{"compound": "amorphous ternary oxide containing indium and gallium in a mole ratio of 1 to 1", "system": "O atom (bonded to 3 In and 1 Ga; 3.34 Å from the defect) at interstitial H (charge +1; as a hydroxyl; nearest metals In at 2.6 Å, In at 2.6 Å, In at 3.0 Å, In at 3.4 Å and In at 3.4 Å)", "method": "r²SCAN", "remark": "such values missed their lab check; a learned potential made the glass; the sign means little, as η is near 1", "quadrupole coupling C_Q of ¹⁷O [MHz]": 2.51, "field-gradient asymmetry η": 0.97}
{"compound": "amorphous ternary oxide containing indium and zinc in a mole ratio of 1 to 5", "system": "O atom (bonded to 1 In and 3 Zn; 2.82 Å from the defect) at an O vacancy holding one H (charge +1; as H on metal; the missing O was bonded to 2 In and 2 Zn; nearest metals Zn at 2.0 Å, Zn at 2.0 Å, In at 2.2 Å, In at 2.9 Å and Zn at 3.2 Å)", "method": "LAK on r2SCAN geometries", "remark": "such values missed their lab check; a learned potential made the glass", "quadrupole coupling C_Q of ¹⁷O [MHz]": -2.56}
{"compound": "amorphous In-Ga-Zn oxide (In:Ga:Zn = 2:3:1)", "system": "O atom (bonded to 1 In, 1 Ga and 2 Zn at 1.89 to 2.38 Å), defect-free, quenched sample 5", "method": "r2SCAN with semicore states", "remark": "such values missed their lab check; a learned potential made the glass", "quadrupole coupling C_Q of ¹⁷O [MHz]": 2.57}
{"compound": "amorphous ternary oxide containing gallium and zinc in a mole ratio of 5 to 1", "system": "O atom (bonded to 3 Ga at 1.87 to 1.91 Å), undefected host, quenched structure no. 7", "method": "LAK on r2SCAN geometries", "remark": "such values missed their lab check; a learned potential made the glass", "quadrupole coupling C_Q of ¹⁷O [MHz]": 5.59}
{"compound": "amorphous ternary oxide containing indium and zinc in a mole ratio of 1 to 1", "system": "O atom (bonded to 3 In and 1 Zn; 2.87 Å from the defect) at an O vacancy holding one H (charge -1; as H on metal; the missing O was bonded to 3 In; nearest metals In at 2.1 Å, In at 2.2 Å, In at 2.3 Å, Zn at 3.1 Å and Zn at 3.2 Å)", "method": "LAK on r2SCAN geometries", "remark": "such values missed their lab check; a learned potential made the glass; it may ionize in a larger cell; metals trap two of the electrons, and in HSE06 such forms are almost never as stable as charge +1; the sign means little, as η is near 1", "quadrupole coupling C_Q of ¹⁷O [MHz]": 2.01}
{"compound": "amorphous indium gallium zinc oxide with an atomic ratio of In:Ga:Zn = 3:2:1", "system": "O atom (bonded to 2 In and 1 Ga at 1.81 to 2.17 Å), undefected host, quenched structure no. 7", "method": "LAK on r2SCAN geometries", "remark": "such values missed their lab check; a learned potential made the glass", "quadrupole coupling C_Q of ¹⁷O [MHz]": 5.26}
{"compound": "amorphous ternary oxide containing gallium and zinc in a mole ratio of 1 to 2", "system": "O atom (bonded to 5 Zn; to 4 Zn without the defect; 2.49 Å from the defect) at interstitial H (charge -1; as H on metal; nearest metals Zn at 1.6 Å, Zn at 1.7 Å, Zn at 2.0 Å, Zn at 2.7 Å and Zn at 3.4 Å)", "method": "r²SCAN", "remark": "such values missed their lab check; a learned potential made the glass; usually not the lowest form at this charge; the sign means little, as η is near 1", "quadrupole coupling C_Q of ¹⁷O [MHz]": -1.21, "field-gradient asymmetry η": 0.95}
{"compound": "amorphous indium gallium zinc oxide with an atomic ratio of In:Ga:Zn = 3:1:1", "system": "O atom (bonded to 4 In; 3.49 Å from the defect) at an O vacancy with one H 2.8 Å away (charge -1; as H on metal; the missing O was bonded to 3 In and 1 Ga; the metals nearest to the vacant site are Ga at 1.4 Å, In at 2.0 Å, In at 2.5 Å, In at 3.6 Å and Ga at 3.9 Å)", "method": "LAK on r2SCAN geometries", "remark": "such values missed their lab check; a learned potential made the glass; metals trap two of the electrons, and in HSE06 such forms are almost never as stable as charge +1", "quadrupole coupling C_Q of ¹⁷O [MHz]": -2.88}
{"compound": "amorphous indium gallium zinc oxide with an atomic ratio of In:Ga:Zn = 4:1:1", "system": "O atom (bonded to 1 In, 1 Ga and 1 Zn; 2.75 Å from the defect) at an O vacancy (charge 0; the missing O was bonded to 2 In, 1 Ga and 1 Zn; nearest metals Zn at 1.7 Å, Ga at 1.7 Å, In at 2.4 Å, In at 2.4 Å and Ga at 3.3 Å)", "method": "r²SCAN", "remark": "such values missed their lab check; a learned potential made the glass", "quadrupole coupling C_Q of ¹⁷O [MHz]": 5.75, "field-gradient asymmetry η": 0.37}
{"compound": "amorphous indium gallium zinc oxide with an atomic ratio of In:Ga:Zn = 5:1:6", "system": "O atom (bonded to 1 In and 2 Zn; 3.46 Å from the defect) at an O vacancy with one H 2.5 Å away (charge -1; as H on metal; the missing O was bonded to 3 In; the metals nearest to the vacant site are In at 1.9 Å, In at 2.2 Å, In at 2.4 Å, In at 2.5 Å and Ga at 3.6 Å)", "method": "HSE06 on r2SCAN geometries", "remark": "such values missed their lab check; a learned potential made the glass; it may ionize in a larger cell; metals trap two of the electrons, and in HSE06 such forms are almost never as stable as charge +1; includes a lasting rearrangement of the glass; the sign means little, as η is near 1", "quadrupole coupling C_Q of ¹⁷O [MHz]": -3.42}
{"compound": "amorphous ternary oxide containing gallium and zinc in a mole ratio of 2 to 1", "system": "O atom (bonded to 2 Ga and 1 Zn; 3.55 Å from the defect) at interstitial H (charge -1; as a hydroxyl; nearest metals Ga at 2.4 Å, Ga at 2.6 Å, Ga at 2.9 Å, Zn at 3.0 Å and Ga at 3.1 Å)", "method": "HSE06 on r2SCAN geometries", "remark": "such values missed their lab check; a learned potential made the glass; metals trap two of the electrons", "quadrupole coupling C_Q of ¹⁷O [MHz]": 6.62}
{"compound": "amorphous In-Ga-Zn oxide (In:Ga:Zn = 2:1:1)", "system": "O atom (bonded to 1 In, 1 Ga and 1 Zn; to 2 In, 1 Ga and 1 Zn without the defect; 3.07 Å from the defect) at interstitial H (charge +1; as a hydroxyl; nearest metals Zn at 2.5 Å, In at 2.6 Å, Zn at 2.7 Å, Ga at 2.9 Å and Zn at 2.9 Å)", "method": "LAK on r2SCAN geometries", "remark": "such values missed their lab check; a learned potential made the glass; includes a lasting rearrangement of the glass", "quadrupole coupling C_Q of ¹⁷O [MHz]": 3.92}